Calculated properties

- B on Si's site with added H near the interface of pseudomorphic Si0.75Ge0.25 on Si(001), at a depth of 0.7 Å in the Si from interface 1: r2SCAN meta-GGA (remark: one site in one model; shallow levels aren't counted) stable charge state q for E_F anywhere in the Si₀.₇₅Ge₀.₂₅ band gap 0.00 e
- SiO2 on Si0.75Ge0.25(110) strained to Si, Si dangling bond (backed by three Si, a centre of the Pb family) with added Cl near the interface, 1.0 Å into the Si0.75Ge0.25 from interface 1: HISS (remark: one site in one model; shallow levels aren't counted; a lower structure may be missing) stable charge state q for E_F anywhere in the Si₀.₇₅Ge₀.₂₅ band gap 0.00 e